Compound  Case  Theory  net Hirshfeld charge on the V atom [e]  Hirshfeld partial charge of each Et group [e]  Spin population (Hirshfeld) of the vanadium atom  Hirshfeld spin population on each ethyl ligand
gaseous VEt4⁻  triplet, anion of: tetraethylvanadium  ωB97X-D3(BJ)  0.32  -0.33  1.90  0.03